First-principles data

optB88-vdW//rev-vdW-DF2 gives the reaction Ir(hfac)(CO)2* + O* → Ir(CO)2* + CF3C(O)2CHC(CF3)O* on Ir(111) (hfac: hexafluoroacetylacetonate) (remark: the same calculation in rev-vdW-DF2 missed its lab check; only an estimate, as no saddle converged) an activation barrier with respect to the separately adsorbed reactants of 2.11 eV.
rev-vdW-DF2 predicts that the reaction Ta(NH)I4* + H* → Ta(NH)I3* + HI* on N-terminated ε-TaN(10-11) (remark: this method missed its lab check; a much lower path may exist; a reactant or product has no intact minimum) has an activation barrier with respect to the separately adsorbed reactants of 2.89 eV.
optB88-vdW//rev-vdW-DF2 predicts that the reaction Ru(CH2CHCHCH2)* + O* → Ru(CH2CHCCH2)* + OH* on Ru(10-15) (remark: the same calculation in rev-vdW-DF2 missed its lab check) has an activation barrier with respect to the separately adsorbed reactants of 2.10 eV.
RPBE//rev-vdW-DF2 predicts that Si* + TaI5* → SiI* + TaI4* on Si-terminated TaSi2(10-12) (remark: a lower path, on which other bonds change too, may exist; the barrier may be far too high, as the path may not begin at the reactant's lowest pose) has an activation barrier with respect to the separately adsorbed reactants of 0.90 eV.